Simulation summary

Within r²SCAN+rVV10, interstitial gold in molybdenite (MoS2) (P63/mmc) is found to have a d_min(Au–S), q = +1 of 2.19 Å.